Computed values

crystal; space group; case; method; result
BaZn2Al2; P4/mmm, #123; -; DFT (PBEsol); "in-plane ρ0 × λ (⊥ c) 12.81 10⁻¹⁶ Ω m²; c-axis resistivity–mean free path product 20.37 10⁻¹⁶ Ω m²; polycrystalline Poisson's ratio ν (Hill average) 0.207; polycrystalline longitudinal sound velocity 4.723 km s⁻¹; polycrystalline transverse sound velocity 2.870 km s⁻¹; elastic-constant Debye temperature TD 339.6 K"
Zr2V3Ir; R-3m; -; DFT (PBEsol); "in-plane ρ0 × λ (⊥ c) 19.05 10⁻¹⁶ Ω m²; c-axis resistivity–mean free path product 16.02 10⁻¹⁶ Ω m²; polycrystalline Poisson's ratio ν (Hill average) 0.338; polycrystalline longitudinal sound velocity 5.594 km s⁻¹; polycrystalline transverse sound velocity 2.768 km s⁻¹; elastic-constant Debye temperature TD 366.4 K"
Zr2AsP; R3m; -; DFT (PBEsol); "in-plane ρ0 × λ (⊥ c) 51.48 10⁻¹⁶ Ω m²; polycrystalline Poisson's ratio ν (Hill average) 0.253; polycrystalline longitudinal sound velocity 6.238 km s⁻¹; polycrystalline transverse sound velocity 3.586 km s⁻¹; elastic-constant Debye temperature TD 445.4 K"
BaLaRh2Ge2; P4mm, #99; -; DFT (PBEsol); "in-plane ρ0 × λ (⊥ c) 25.93 10⁻¹⁶ Ω m²; c-axis resistivity–mean free path product 45.50 10⁻¹⁶ Ω m²; polycrystalline Poisson's ratio ν (Hill average) 0.227; polycrystalline longitudinal sound velocity 3.369 km s⁻¹; polycrystalline transverse sound velocity 2.002 km s⁻¹; elastic-constant Debye temperature TD 232.3 K"
face-centered cubic Ir; -; +0.8% biaxial strain in the (111) plane; vdW-DF2; "in-plane ρ0 × λ (⊥ c) 3.910 10⁻¹⁶ Ω m²; c-axis resistivity–mean free path product 4.020 10⁻¹⁶ Ω m²; E_strain 3.380 meV per atom; average in-plane stress (σxx + σyy)/2 (tensile > 0) 4.260 GPa"
WP; I4_1md, #109; -; DFT (r2SCAN); "in-plane ρ0 × λ (⊥ c) 11.13 10⁻¹⁶ Ω m²; c-axis resistivity–mean free path product 9.373 10⁻¹⁶ Ω m²; total energy with respect to the Pnma structure 11.41 meV per atom"
CuGaAl; I4mm, #107; -; DFT (PBEsol); "in-plane ρ0 × λ (⊥ c) 6.122 10⁻¹⁶ Ω m²; c-axis resistivity–mean free path product 6.167 10⁻¹⁶ Ω m²"
SrLa2Cu; P4mm; on the lattice of SrLa2Ag; DFT (r2SCAN); "in-plane ρ0 × λ (⊥ c) 16.52 10⁻¹⁶ Ω m²; c-axis resistivity–mean free path product 32.70 10⁻¹⁶ Ω m²"
BaCaAuGa; R3m, #160; -; DFT (PBEsol); "in-plane ρ0 × λ (⊥ c) 22.22 10⁻¹⁶ Ω m²; c-axis resistivity–mean free path product 34.44 10⁻¹⁶ Ω m²; polycrystalline Poisson's ratio ν (Hill average) 0.273; polycrystalline longitudinal sound velocity 2.554 km s⁻¹; polycrystalline transverse sound velocity 1.426 km s⁻¹; elastic-constant Debye temperature TD 147.8 K"
Ca2AuSb; P4/mmm, #123; -; DFT (r2SCAN); "in-plane ρ0 × λ (⊥ c) 67.25 10⁻¹⁶ Ω m²; c-axis resistivity–mean free path product 10.56 10⁻¹⁶ Ω m²"
TaRu2; I4/mmm, #139; -; DFT (r2SCAN); "in-plane ρ0 × λ (⊥ c) 7.106 10⁻¹⁶ Ω m²; c-axis resistivity–mean free path product 22.36 10⁻¹⁶ Ω m²"
BaNi3Li2; P6/mmm, #191; on the lattice of BaNi3Zn2; DFT (r2SCAN); "in-plane ρ0 × λ (⊥ c) 17.95 10⁻¹⁶ Ω m²; c-axis resistivity–mean free path product 47.15 10⁻¹⁶ Ω m²"